DFT results

When Ag substituting for Au in La2Au (Pnma) (1 in 8) is calculated with SOGGA11 (remark: doubtful: it includes the strain energy of another functional's geometry), the ΔE_sub is 1.1 eV.
When a scandium-for-titanium substitution in Ti4As3 (I-43d, no. 220) (1 out of 16) is calculated with r²SCAN, the length of lattice vector a is 7.692 Å, the mean dopant-site bond length (CN = 9) is 2.796 Å and the relative change in volume per atom is 1.179 %.
We ran HSE06 on the (101) surface of Ti6CSb2 (Fm-3m, no. 225) (14.3 Å thick film) and found that its calculated E_gap is 0.0 eV.
We ran vdW-DF-cx on Tl2MnBr4Cl2 (I4/mmm, no. 139) and found that its highest spin magnetic moment among all atomic sites is 2.771 Bohr magnetons.